Computed values

| formula | space group | theory | remark | highest Γ-point phonon frequency [cm⁻¹] |
|---|---|---|---|---|
| ScHfMo4 | F-43m | PET-OMat-S (machine-learned potential) | without LO-TO splitting | 323 |
| Pb2GeSi7 | Imm2 | PET-OMat-S (machine-learned potential) | without LO-TO splitting | 450 |